Simulation summary

Na3O5PZn (P21, no. 4); r2SCAN; V/N 13.2 Å^3/atom